First-principles data

Compound	System	Functional	Remark	a$_{iso}$(¹¹B) [MHz]	¹¹B anisotropic hyperfine constant b (A∥ = a + 2b) [MHz]
zinc-blende BN	Co$_{B}$, charge -1, spin 3/2, about Td symmetry, nucleus: B with 4 N at 1.56 to 1.57 Å, 3.61 Å from the atom with the most spin, mean of 6 alike	HSE06	in a test radical the isotropic part was over 25% off the all-electron value	-0.09	0.52